Calculated properties

compound & space group & case & theory & remark & surface energy σ [J/m^2] \\
\hline
rutile-type PdF2 & P42/mnm & (001) surface, 8.7 Å film & DFT (LDA) & doubtful: it includes the strain energy of another functional's geometry & 0.79 \\
ZnAg$_3$ & Pm$\bar{3}$m & (111) surface plane, 11.5 Å slab & DFT-PBE & doubtful: it includes the strain energy of another functional's geometry & 0.72 \\